crystal	case	theory	remark	relative energy ΔE (reference: AbBcA BaCcB stacking) [meV per unit cell]	interlayer spacing d (between the facing atomic planes) [Å]	electrostatic potential step Δφ across the slab (vacuum above minus below) [mV]
bilayer of α-In2Se3 (fourfold side up) on α-In2Se3 (fourfold side down) with its upper layer shifted 5/12 of the cell's long diagonal from AbBcA AcBbA stacking	sites lettered from the bottom, anions in capitals, AbBcA BaCcB is at 1/3	r2SCAN+rVV10	not checked against measurements; a layer's own planes slip at some shifts, so it may keep its form only by symmetry	11.27	3.135	17.5